Calculated properties

[HSE06] epsilon-TaN in #189, Cl-on-N substitution (ClN), 1 out of 18: density of states within about 0.4 eV of the Fermi level = 0.157 states/eV per atom